DFT results

CCHCHCHC(C)CHC on the (0001) surface of ruthenium precovered with 3.9 CO species per nm² (1.02 nm² cell) was studied in rev-vdW-DF2 (remark: this method missed its lab check on clean surfaces), where its formation energy (reference species: CH4(g), H2(g)) equals 7.32 eV and its ΔE_ads relative to the clean surface (positive = weaker adsorption) equals -0.04 eV.

An O atom (in HO2; bonded to O, and to 2 Zr of the surface) of reacted H2O2 (split into HO2 (on Zr) and H (on O)) on bare monoclinic ZrO2(-111) (coverage 0.75 per nm²) was studied in PBEsol ΔSCF on r2SCAN+rVV10 geometries (remark: not checked against measurements; other products may be lower; less sure, as electrons probably drifted into a level that the hole pulls down), where its BE(O 1s) − BE(O 1s of O bonded to H and O in gaseous H2O2) equals -3.70 eV.

Within transition-state theory on optB88-vdW//r2SCAN+rVV10, H2O adsorbed on a full inhibitor layer of pyridine (bound by pyridine → C5H4N* + ½ H2; 4.5 per nm²) on clean TiN(100) (1.78 nm² cell, gas at 10 Pa) (remark: r2SCAN+rVV10 missed its lab check on layers' densities and losses) is found to have a log10 of the equilibrium fractional coverage of the molecular (non-dissociated) precursor state at 250 °C, ignoring its reactions of -4.2.

an adatom of Mo on free-standing monolayer 2H-MoSe2 was studied in r2SCAN+rVV10 with spin–orbit coupling (remark: the same atoms are lower as another defect; such values missed their lab check), where its (2-/-) level relative to the valence band maximum equals 1.84 eV, its (2-/-) level's depth below the conduction band minimum equals -0.38 eV and its vacuum-aligned ε(-1/-2) equals -3.64 eV.

gaseous SiH2(SMe) (name: dihydrido(methanethiolato)silicon) was studied in binary-encounter-Bethe (BEB) theory on Hartree-Fock orbitals with an ωB97M-V threshold (remark: not checked against measurements), where its total ionization cross section at an incident electron energy of 8 eV equals 0.0468 Å², its total ionization cross section at an incident electron energy of 10 eV equals 0.422 Å², its total ionization cross section at an incident electron energy of 12 eV equals 1.05 Å², its total ionization cross section at an incident electron energy of 15 eV equals 2.47 Å², its total ionization cross section at an incident electron energy of 20 eV equals 5.00 Å² and its total ionization cross section at an incident electron energy of 30 eV equals 8.38 Å².

Within PBEsol + non-self-consistent spin-orbit coupling on rescaled r2SCAN geometries, a freestanding [111]-oriented nanowire, 0.56 nm in diameter, of Ag (silver) [Fm-3m] (10 atoms per repeat) (remark: partly reconstructed from the ideal cut) is found to have a density of states at the Fermi level of 0.248 states/(eV atom).

The Al_Hf–C_O center in ordered Hf0.5Zr0.5O2 [Pc] (an ordered alloy, in its lowest form at each charge) was studied in r2SCAN (remark: the pair may not be bound; its two charges lie on unlike sites or axes; not checked against measurements), where its (3-/0) level relative to the valence band maximum equals 2.76 eV, its pressure coefficient of the energy separation from the VBM up to the (0/-3) level equals 6 meV/GPa and its pressure derivative of the (0/-3) level depth below the conduction-band minimum equals 7 meV/GPa.

A Hf atom (in C6H19HfN4; bonded to 3 N, and to 2 O of the surface) of the adsorbed product of the step O-Hf(NEtMe)3* + N2H4 → O-Hf(NEtMe)2(NHNH2)* + HNEtMe (earlier: Hf(NEtMe)4 binds at O-H and loses NEtMe as HNEtMe) on hydroxylated α-cristobalite SiO2(101) (single silanols, 4.9 OH/nm²) (coverage 0.61 per nm²) was studied in r2SCAN+rVV10 (remark: the product may have lower forms), where its minimum bond distance r_min(Hf–N) equals 2.03 angstrom, its longest Hf–N bond length equals 2.13 angstrom, its minimum Hf–O bond distance to the substrate equals 1.97 angstrom, its longest Hf–O bond length to the surface equals 2.38 angstrom and its vertical offset Δz from the highest non-H atom of the pre-adsorption surface equals 1.3 angstrom.